Simulation summary

Compound; Space group; Functional; ΔE_RPA relative to the competing phase mixture [meV/atom]
rhombohedral cadmium metastannate; -; the RPA on the rivals' mixture (on r2SCAN's orbitals); -2
Mo3B2; P4/mbm; the RPA on the rivals' mixture (on r2SCAN's orbitals); 15
LiSnF5; C2/c; the RPA on the rivals' mixture (on r2SCAN's orbitals); 10
HfTa2B4; Immm; the RPA on the rivals' mixture (on r2SCAN's orbitals); 23